Computed values

At the DFT-LDA level, β-platinum diiodide(001) (6.7 Å film) (remark: doubtful: it includes the strain energy of another functional's geometry) shows a surface energy of 0.57 J/m2.
According to r²SCAN+rVV10, a nanosheet of GeIn₂Te₄ (space group R3̄m, rhombohedral) (1 layer) has a density of states within about 0.2 eV of the Fermi level of 0.179 states/eV per atom.